With optB88-vdW//r2SCAN+rVV10, we obtain for the reaction F* + HfCp(NMe2)3 → NMe2* + Hf(C5H5)F(NMe2)2 (HfCp(NMe2)3 = (cyclopentadienyl)tris(dimethylamido)hafnium) on amorphous HfO2 with 6.7 F per nm² (1.19 nm² cell) (remark: not checked against measurements; one patch of a glass that a learned potential made; the slab has a lower form) an energy of the adsorbed products relative to the separated reactants of -1.75 eV, a reaction energy between isolated reactants and isolated products of -0.22 eV and an energy of desorption of the volatile product of 1.53 eV.